Simulation summary

At the ωB97M-V/SMD//B3LYP-D4 with no outer waters level, aqueous [Cu(C2H6O2)(H2O)5]²⁺ (octahedral, doublet, ligand bound by 1 alcohol OH, protonated at alcohol O and coordinated alcohol O; ligand, in any protonation state: ethylene glycol) shows a Wiberg bond order from Cu to the ligand's alcohol OH of 0.07, a smallest WBI between Cu and a coordinated water molecule of 0.07 and a Cu–H₂O Wiberg bond order (highest value) of 0.19.